Calculated properties

1. MoNbTiS6, two-dimensional crystal: GFN1-xTB (tight binding) (remark: doubtful: the cell and its end members may not have kept one structure) mixing energy relative to isostructural Ti2MoS6 and Nb2MoS6 sheets -2.329 meV per atom
2. InMg2N (space group R-3m), neutral vacant magnesium site, supercell size: 28 atoms: optB88-vdW (remark: doubtful) electronic density of states near the Fermi level (within about 0.4 eV) 0.247 states/eV per atom